Q: What does GGA-PBEsol give for the band of the O-H stretch of OH bonded to Ir and Si (one mode per cell) at the reacting site after the step O-H* + Ir(EtCp)(cod) → O-Ir(cod)* + EtCpH (cod = 1,5-cyclooctadiene) on α-cristobalite SiO2(101) with a single-silanol density of 4.9 nm⁻² (1.6 nm² per periodic cell) (remark: another conformer than in r2SCAN+rVV10; the product may have lower forms)?
A: The mean length of the stretching bonds is 0.991 Å.